{"compound": "freestanding (110)-oriented film of TiO2 in the α-PbO2 structure (Pbcn, 4 cation layers thick)", "system": "planes indexed using lattice constants 4.5, 5.5, 4.9 Å, after adsorption of 3 H2O on each face of the 35 Å² cell", "method": "r²SCAN+rVV10", "remark": "not checked against measurements; these methods wrongly put other TiO2 phases below rutile", "ΔE vs. bulk rutile (P42/mnm) + free H2O at 0 K [meV per cation]": -118.0, "parent-crystal energy referenced to the bulk P42/mnm rutile phase [meV per cation]": -26.6}